DFT results

Compound & Space group & System & Theory & Remark & Result \\
\hline
La3AlC & Pm-3m & r2SCAN structure & HSE06 + Boltzmann transport with a constant mean free path & the same calculation in r2SCAN missed its lab check & Hall carrier density at 295 K from the absolute value of the average Hall coefficient 4.09 ×10²² cm⁻³; Hall mobility at 295 K divided by the mean free path in nm 0.369 cm2/V·s \\
ferroelectric Pca2_1 Hf$_{0.5}$Zr$_{0.5}$O$_{2}$(001) film sandwiched between Mo(110) electrodes under short-circuit conditions & - & 8 cation planes thick, ordered alloy, bcc Mo strained to fit the film, abrupt single-domain model, polarization counted from cubic fluorite, with 1/2 O removed and 1/2 N added for each outermost cation at its top interface, polarized toward the top interface & r2SCAN+rVV10 & not checked against measurements & out-of-plane polarization ratio P$_{mid}$-film/P$_{bulk}$ 97 % \\
a-In-Zn-O (cation ratio In:Zn = 1:1) & - & In atom (neighbours O at 2.06, 2.10, 2.11, 2.14 and 2.17 Å; nearest metal Zn at 3.03 Å; 2.34 Å from the defect) at an O vacancy (charge +2; the missing O was bonded to 4 In; nearest metals In at 2.3 Å, In at 2.3 Å, In at 2.3 Å, In at 2.5 Å and In at 3.3 Å) & r²SCAN & such values missed their lab check, which had only other elements; a learned potential made the glass; the structure isn't a minimum in HSE06; includes a lasting rearrangement of the glass & ¹¹⁵In quadrupole coupling C_Q (eQV_zz/h) 209 MHz; EFG tensor asymmetry 0.42 \\
Si(001)-(2×1):H at an in-plane strain of −3.0% & - & reaction H* + H* → H2(g) (recombinative desorption) with one atom from each of two neighbouring top atoms that aren't dimerised (SiH-H and SiH-H), cell cross-section 2.22 nm² parallel to the surface & r2SCAN+rVV10 & not checked against measurements & reaction energy to the separated products 0.13 eV; pre-desorption reaction energy (to adsorbed products) 0.10 eV; ΔE$_{des}$ of the gaseous product 0.03 eV \\